First-principles data

| Compound | Space group | Case | Method | Remark | Result |
|---|---|---|---|---|---|
| α-quartz SiO2 | P3221 | vacancy of O next to a vacancy of O, charge -1, spin 1/2, about C2 symmetry, nucleus: O with 2 Si at 1.60 to 1.68 Å, 3.83 Å from the atom with the most spin, mean of 2 alike | PBEsol on HSE06 geometries | - | isotropic ¹⁷O hyperfine constant A_iso -49.7 MHz; ¹⁷O anisotropic HFCC A_aniso (A∥ = A_iso + 2A_aniso) -6.67 MHz; ¹⁷O quadrupolar coupling constant C_Q -4.66 MHz; local spin population from Voronoi analysis 0.050 electrons |
| monoclinic HfO2 | P2_1/c | pair made of a lanthanum-for-hafnium substitution and a hydrogen interstitial, charge +1, spin 1/2, about C1 symmetry, nucleus: O with 2 Hf at 2.05 to 2.10 Å, 1 O at 2.09 Å and 1 La at 2.34 Å, with the most spin | r²SCAN on HSE06 geometries | in a test radical the isotropic part was over 25% off the all-electron value | isotropic ¹⁷O hyperfine constant A_iso -78.7 MHz; ¹⁷O anisotropic HFCC A_aniso (A∥ = A_iso + 2A_aniso) -76.1 MHz |